{"compound": "monoclinic barium bismuthate", "space_group": "C2/m", "method": "r²SCAN, of the electrons alone, at long wavelengths", "refraction index": 2.903, "Δn": 0.123}
{"compound": "PbBi2Po2Te2", "space_group": "R-3m", "method": "optB86b-vdW", "cell volume per atom [A^3/atom]": 35.3}
{"compound": "BaLaCu2Sb2", "space_group": "P-6m2", "method": "r2SCAN", "E_f [eV/atom]": -0.89}
{"compound": "In2(BF4)F", "space_group": "P-1", "method": "r2SCAN", "cell volume per atom [A^3/atom]": 17.7}
{"compound": "HoIn3", "space_group": "Pm-3m", "method": "PBEsol, Reuss's bound at 300 K", "Reuss lower bound on the bulk modulus at room temperature from GGA-PBEsol [GPa]": 60}
{"compound": "silver tantalate", "space_group": "P-1", "method": "r2SCAN", "remark": "without LO-TO splitting", "ω_max(Γ) [cm^-1]": 810}
{"compound": "BiSbO3", "space_group": "P2_1/m", "method": "r²SCAN+rVV10", "E_f [eV/atom]": -1.35}
{"compound": "sodium lithium oxide (Na7LiO4)", "space_group": "P-43m", "method": "r2SCAN", "cell volume per atom [A^3/atom]": 13.2}